otherwise clean (10-10) surface of wurtzite ZnO at an adsorbed hydrogen coverage of 4.5 atoms nm⁻², reaction 1/2 H2(g) → H(surface), 1.34 nm² cell by HSE06//r2SCAN+rVV10 (remark: not checked against measurements) → ΔEr averaged over coverage from 0 to this value -0.16 eV, mean differential reaction energy over the coverage step from 1.5 per nm² to this coverage -0.10 eV
amorphous SiO2 with 4.1 Si-CH3 per nm², reaction aniline → NHPh* + H* (by N-H scission, opening one of the surface's Si-O bonds), 1.45 nm² cell by HSE06-D3(BJ)//r2SCAN+rVV10 (remark: r2SCAN+rVV10 missed its lab check on barriers; may include the release of crowding strain; one patch of a glass that a learned potential made; the saddle covers only part of the step; the slab may have a lower form) → barrier height measured from the adsorbed state 1.24 eV, ETS − E(separated reactants) 0.31 eV
a-In–Ga–Zn–O with cation ratio In:Ga:Zn = 10:1:1, O atom (bonded to 4 In; to 3 In without the defect; 3.89 Å from the defect) at an O vacancy holding two H (charge 0; as two H on metals; the missing O was bonded to 3 In and 1 Zn; nearest metals In at 2.1 Å, In at 2.2 Å, Zn at 2.3 Å, In at 3.1 Å and In at 3.2 Å) by HSE06 on r2SCAN geometries (remark: such values missed their lab check; a learned potential made the glass) → electric quadrupole coupling constant C_Q of the O-17 nucleus 3.95 MHz
thermal (plasma-free) ALD of Rh on Rh(111), RhH(CO)₄ + (CH₃)₃CNH₂ chemistry, doses: 10 Pa for 2 s then 100 Pa for 10 s, with 5 s purges by a mean-field microkinetic model on rev-vdW-DF2 (worse than guessing on published processes) (remark: this model missed its lab check; the model has no sink for the precursor's carbon, so any that stays limits growth; unlimited, CVD-like growth from an endless supply of gas, with solid C favoured) → net GPC (Rh, 100 °C) 4.3 atoms/nm², net GPC (Rh, 200 °C) 2900 atoms/nm², net GPC (Rh, 300 °C) 150000 atoms/nm², net GPC (Rh, 400 °C) 140000 atoms/nm²
gas-phase dissociative electron attachment e⁻ + YCl2(SMe) → YCl(SMe)⁻ + Cl by r2SCAN-D4//ωB97X-D3(BJ) (remark: not checked against measurements) → minimum energy thermochemically required for the reaction at 0 K 4.35 eV
vapor-phase conversion of Ga(CH₃)₃ and SiH₂Cl₂ into Ga(CH₃)₂Cl and SiH₂ClCH₃ by exchange of ligands by transition-state theory with Eckart tunneling on PBE0-D3(BJ)//ωB97X-D3(BJ) (remark: not checked against measurements) → log10 rate constant (cm3 molecule-1 s-1, 100 °C, high-P limit) -27.4, log10 rate constant (cm3 molecule-1 s-1, 200 °C, high-P limit) -24.8, log10 rate constant (cm3 molecule-1 s-1, 300 °C, high-P limit) -23.0, log10 rate constant (cm3 molecule-1 s-1, 400 °C, high-P limit) -21.8
tetragonal (P42/nmc) ZrO2 with Gd on 6.25% of the cation sites, Ti on 3.12% of the cation sites and compensating vacancies on 1.56% of the O sites, stress-free, one quasi-random Zr29Gd2TiO63 cell by PBEsol (remark: the same calculation in r2SCAN+rVV10 missed its lab check) → relative energy with respect to the ferroelectric Pca2_1 phase -15.1 meV per formula unit
monoclinic gallium oxide, Zn atom occupying a Ga lattice site (ZnGa), on the 4i site with 4 O neighbours at a mean 1.85 Å by HSE06 → nearest-neighbour Zn–O distance, charge state +1 1.86 Å, displacement of Zn from the lattice site in charge state +1 0.18 Å, nearest-neighbour Zn–O distance, charge state 0 1.89 Å, displacement of Zn from the lattice site in charge state 0 0.11 Å, nearest-neighbour Zn–O distance, charge state -1 1.92 Å, displacement of Zn from the lattice site in charge state -1 0.01 Å
β-Si₃N₄(0001) slab capped with 6.0 NH₂/nm² and 6.0 NH/nm², etch step (*N)2(*NH)Si(OCH3) + H2O(g) → (*N)2Si(OCH3)(OH)···*NH2 (H2O adding across the Si-N back bond (to *NH)), 1.50 nm² cell by HSE06-D3(BJ)//r2SCAN+rVV10 with a CCSD(T) cluster correction (remark: r2SCAN+rVV10 missed its lab check on barriers) → barrier height ΔE‡ above the adsorbed pre-reaction complex 2.12 eV, relative TS energy (separated reactants = 0) 1.67 eV, reverse barrier height 0.75 eV
clean (-111)-oriented monoclinic ZrO₂ surface, surface O atom (bonded to O and 3 Zr; 2.5 Å below the adsorbate-free surface's top heavy atom; O-O 1.48 Å, O-Zr 2.20 to 2.68 Å) beside reacted F2 (split into 2 × F (on Zr)), coverage 0.75 per nm² by r2SCAN ΔSCF on r2SCAN+rVV10 geometries (remark: its lab check passed, but had no case like this; other products may be lower) → initial-state O 1s chemical shift referenced to the substrate signal 1.93 eV
a-Ta₂O₅ slab with 4.7 surface OH per nm², reaction O-H* + Ru(EtCp)2 → O-Ru(EtCp)* + EtCpH (Ru(EtCp)2 = bis(ethylcyclopentadienyl)ruthenium) at a full inhibitor layer of (dimethylamino)trimethylsilane (bound by SiMe3(NMe2) + H* → SiC3H9* + C2H7N; 3.9 per nm²), less one molecule per cell,, 1.27 nm² cell, gas at 10 Pa by transition-state theory on optB88-vdW//r2SCAN+rVV10 (remark: not checked against measurements; crowded by its periodic images; one patch of a glass that a learned potential made; the slab has a lower form; with estimated vibrations) → Arrhenius activation energy for reaction from the adsorbed state (250 °C) 2.46 eV, base-10 logarithm of the unimolecular rate constant from the adsorbed state in s⁻¹ at 250 °C -11.7
bare Mo(110) versus amorphous Si₃N₄ with 4.3 NH₂ and 4.3 NH per nm², initial uptake of MoCl5 after the inhibitor bis(dimethylamino)dimethylsilane (100 Pa; a layer with a one-molecule gap in each cell wherever it stays), precursor at 10 Pa by transition-state theory on rev-vdW-DF2//r2SCAN+rVV10 (no better than guessing on published processes) (remark: this method missed its lab check on sticking probabilities; first steps on ideal surfaces, not a film's selectivity; one patch of a glass that a learned potential made; the slab has a lower form; this approach missed its lab check on selectivity; uptake on Mo(110) is rough; uptake on Si3N4 may be too high) → decadic logarithm of the uptake rate ratio r(Mo(110))/r(Si₃N₄) at 250 °C 0.0, decadic logarithm of the uptake rate ratio r(Mo(110))/r(Si₃N₄) at 400 °C 0.5
zinc-blende InP (F-43m), Li on In's site, net spin 0 μB at charge 0 and 1 μB at charge -1 by HISS (remark: one vibration describes it poorly; from an extrapolated curve; such values missed their lab check) → dimensionless Huang–Rhys coupling constant S for the defect relaxing in charge state 0 from its charge -1 geometry 40
asymmetric GB with boundary planes (-7 1 5) and (0 1 -2) and misorientation angle 77° in C54-structured TiSi₂, with a the shortest axis and c the longest by r2SCAN + Landauer transport (remark: this method missed its lab check on pure metals' clean boundaries; a form of nearly equal energy has another resistance) → RA product 2.36 fΩ m², mean electron reflection probability for incidence from the (-7 1 5) grain 61.5 %, mean electron reflection probability for incidence from the (0 1 -2) grain 57.3 %, Landauer conductance per unit area 0.2514 ×10¹⁵ S/m²
hydroxylated hexagonal La₂O₃(0001) (10.0 OH nm⁻²), reaction O-H* + O-Hf(C5H5)(NMe2)2* → (O)2Hf(C5H5)(NMe2)* + HNMe2 (later ligand exchange; following O-H* + HfCp(NMe2)3 → O-Hf(C5H5)(NMe2)2* + HNMe2; the grafted Hf is bonded to one O and one OH of the surface), 1.20 nm² cell by r2SCAN+rVV10 → TS distance between the H and N atoms that become bonded 1.25 Å, TS distance between the Hf and O atoms that become bonded 3.06 Å, R(O-H) in the transition-state geometry, bond broken 1.28 Å, R(Hf-N) in the transition-state geometry, bond broken 2.34 Å, lower bound on ν‡ (imaginary mode, absolute value) 880 cm-1
In-Ga-O in the amorphous phase (In:Ga at. ratio 3:1), O atom (bonded to 2 In and 1 Ga; 3.52 Å from the defect) at an O vacancy holding two H (charge 0; as two H on metals; the missing O was bonded to 2 In and 2 Ga; nearest metals Ga at 2.1 Å, In at 2.1 Å, Ga at 2.2 Å, In at 2.5 Å and Ga at 3.3 Å) by r2SCAN (remark: such values missed their lab check; a learned potential made the glass) → electric quadrupole coupling constant C_Q of the O-17 nucleus 4.44 MHz, quadrupolar asymmetry parameter ηQ 0.86